Simulation summary

| Formula | Method | Remark | Result |
|---|---|---|---|
| P4/mmm TiAl(101) on Fm-3m BaTe(100) | r²SCAN+rVV10 | this method failed a lab check: work of separation | separation work 1.06 J m-2 |
| rhombohedral La$_4$Ti$_3$O$_{12}$ (10$\bar{1}$4)/cubic AlAs (100) | r²SCAN+rVV10 with HSE06 band edges | - | hole barrier from La$_4$Ti$_3$O$_{12}$ into AlAs -3.41 eV; electron barrier from AlAs into La$_4$Ti$_3$O$_{12}$ -0.894 eV |
| ZrSSe on MoSTe | HSE06 with r²SCAN's spin-orbit shift | unreliable, as it has next to no gap | theoretical energy gap of MoSTe 1.49 eV; theoretical energy gap of ZrSSe 1.38 eV |
| tetragonal LuPO$_4$ (100)/rhombohedral NaLuS$_2$ (0001) | r²SCAN+rVV10 with HSE06 band edges | - | hole barrier from LuPO$_4$ into NaLuS$_2$ -5.06 eV; electron barrier from NaLuS$_2$ into LuPO$_4$ -0.0218 eV |